CHGNet 0.3.0+D3(BJ) (machine-learned potential) predicts that 1T-HfSe2 in P-3m1 has a Hill-averaged shear modulus GH of 10.99 GPa, a Young's modulus (Voigt–Reuss–Hill average) of 29.40 GPa, a C11 of 55.14 GPa, a C12 of 20.40 GPa, a C13 of 19.36 GPa and a C33 of 44.18 GPa.

SevenNet-l3i5+D3(BJ) (machine-learned potential) gives HfZrTi2Se8 in C222 (remark: doubtful: it relaxed to a cell whose proportions differ from the given one's by over 8%; without LO-TO splitting) a top zone-centre optical mode of 265 1/cm.

PBEsol predicts that TlSbGe2N4 in I-4 (on the lattice of TlYGe2N4) has an electronic density of states near the Fermi level (within about 0.2 eV) of 0.467 states/eV per atom.

GW (G₀W₀@PBE) gives TiO2 in P42/nmc a computed electronic band gap of 3.8 eV. Experimentally, TiO2 (anatase, I41/amd) has a band gap of 3.2 eV (bulk value).